Simulation summary

Compound & Space group & System & Theory & Remark & Result \\
\hline
InYSSe2 & R3m, no. 160 & nanosheet, thickness of 2 layers & PBE+D3(BJ) & - & energy of cleavage 0.4 J/m² \\
MgZn2O3 & Cm & - & MACE-MPA-0 (machine-learned potential) & - & formation energy per atom -2.0 eV per atom \\
CoAgAl2 & P4/mmm & (110) surface, 4.0 Å film & vdW-DF-C09 & doubtful: it includes the strain energy of another functional's geometry & surface energy 1.9 J/m² \\
SnSi5C6 & R3, no. 146 & neutral C monovacancy (VC) (site 3 of 4), 24-atom simulation cell, with respect to the elemental phases & SevenNet-0 (machine-learned potential) & - & defect formation energy 2.6 eV \\
SrIr2 & Fd-3m & neutral N interstitial, 24-atom cell, Sr-rich & DFT-LDA & doubtful: it includes the strain energy of another functional's geometry & defect formation energy -1.3 eV \\
ZnTiAs2S8 & C2 & - & r2SCAN meta-GGA & doubtful: it includes the strain energy of another functional's geometry & formation energy per atom -0.5 eV per atom \\
Al3YO6 & R3, no. 146 & neutral O monovacancy (VO) (4-fold site), 40-atom simulation cell, with respect to the elemental phases & GGA-PBE & doubtful: it includes the strain energy of another functional's geometry & defect formation energy 6.2 eV \\
Cs2PbSnBr2Cl4 & I4/mmm & - & r2SCAN meta-GGA & - & ρ 3.991 g/cc; mean nearest-neighbour distance 3.050 Å; length of lattice vector a 7.940 Å; length of lattice vector c 11.79 Å; average distance between Br and its 2 nearest neighbours 2.948 Å; average distance between Cl and its 2 nearest neighbours 2.807 Å \\
NiTiGe2 & Pmn2_1, no. 31 & - & GGA-PBEsol & - & formation energy per atom -0.4 eV per atom \\
ZnSc2SiO6 & P2_1/c, no. 14 & neutral Si monovacancy (VSi), 40-atom simulation cell, with respect to the elemental phases & MACE-MPA-0 (machine-learned potential) & - & defect formation energy 12.2 eV \\
ScCuAsCl & R3m, no. 160 & nanosheet, 1L & optB88-vdW & - & DOS within ~0.2 eV of E_F 0.990 states/eV per atom \\
SnVS4 & P2/m, no. 10 & - & HSE06 hybrid DFT & not the ground state & highest spin moment of any atom 1.149 μB \\
SnTiO4(010) slab & Cmmm, no. 65 & t_film = 10.1 Å & GGA-PBEsol & - & IP 7.2 eV \\
ordered AlP0.25As0.75 & Pmm2, no. 25 & - & GGA-PBEsol & - & average volume per atom 22 A^3/atom \\
BN & - & nanosheet & TPSS & - & electron affinity (EA) 1.0 eV \\
ZrSe3 & P2_1/m, no. 11 & nanosheet, 1L & rev-vdW-DF2 & - & IP 5.4 eV \\